tin vanadium oxide (SnVO₄) (Cmmm, no. 65) was studied in r2SCAN, where its energy of formation equals -2.21 eV per atom.